DFT results

PdNa2H6 (111) (space group Fm-3m) (16.7 Å film) was studied in DFT (PBEsol), where its ionization energy equals 5.6 eV. Within HSE06 hybrid DFT, Au2Y2Mg3 (space group Cmmm) is found to have a calculated band gap of 0.0 eV.